compound; symmetry; method; remark; formation energy [eV/atom]
MgAg₂GeO₄; I-4; GGA-PBEsol; -; -1.33
MgCd₂CoO₄; R3m; GGA-PBEsol; not the ground state; -1.25
CdZn₃SeTe₃; Amm2; r²SCAN; -; -0.61
Pd₇In; I4/mmm; GGA-PBEsol; -; -0.23
Mn₃NiN; P-4m2; MACE-MPA-0 (machine-learned potential); doubtful; -0.23
Sr₂P; Pnnm; GGA-PBEsol; -; -0.83
Ti₂CSb; P6₃/mmc; RPA@r2SCAN; -; -0.76
K₂Tl₂SeS₃; Fmm2; r²SCAN; -; -0.80
Mg₂Rh₄AlSi; P4/mmm; r2SCAN+rVV10; doubtful: it includes the strain energy of another functional's geometry; -0.88
Ga₂Al₂Te₅Se; P1; r²SCAN; -; -0.53
BaLuCu₂Ge₂; P-3m1; MS2; doubtful: it includes the strain energy of another functional's geometry; -0.55
Sn₂Ge₃C; Cm; GAM; -; 0.43
In₃Al₄P₃As₄; R3m; PET-OMAD-S (machine-learned potential); -; -0.33
SrSiF₆; Fm-3m; optB88-vdW; -; -3.57
Zr₄Ta₄AgAu₃; I4mm; GGA-PBEsol; -; -0.28
TaAuAl; I4mm; HSE; doubtful: it includes the strain energy of another functional's geometry; -0.27
MgYZn₂Hg; I-4m2; r²SCAN; -; -0.33
Ni₄InSb; C2/m; SOGGA11; -; -0.10
Ta2VGeSi5; C2; r²SCAN; -; -0.38
Ag2InGaSe4; I-4; vdW-DF3-opt2; -; -0.38
Ca₂BN₂H; R-3m; DFT-LDA; -; -1.33
AlPS₄; I-4; DFT-LDA; -; -0.67
TaV₃Mo₄; Pmmm; DFT-LDA; -; -0.12
SrAgSn; P6₃/mmc; SOGGA; -; -0.48